First-principles data

AlCu (P4/mmm), +1.5% biaxial strain in the (001) plane
functional: MACE-MPA-0 (machine-learned potential)
lowest zone-centre optic mode frequency (negative when imaginary): 196.4 1/cm

WMoS2Te2 (P3m1), +4.5% biaxial strain in the (0001) plane, other dimensions held
functional: PBE+D3(BJ)
lowest zone-centre optic mode frequency (negative when imaginary): 25.22 1/cm

tetragonal perovskite PTO, uniaxial [110] strain of +1.6%, laterally clamped
functional: PBEsol
lowest zone-centre optic mode frequency (negative when imaginary): 82.62 1/cm

zinc-blende aluminum arsenide (F-43m, no. 216), under uniaxial strain of -1% in the [111] direction
functional: PBE
lowest zone-centre optic mode frequency (negative when imaginary): 347.4 1/cm
mean clamped-ion dielectric constant: 9.502
experiment: unstrained AlAs (F-43m): electronic permittivity 8.5